Simulation summary

Formula	Space group	Case	Functional	Electron affinity (EA) [eV]
Hg(OH)F	P212121	(001) surface plane, OHF termination above Hg, from the bulk band edges	r2SCAN	4.81